DFT results

With r2SCAN, we obtain for SnPbLi5 in R3m, rhombohedral a formation energy of -0.41 eV per atom.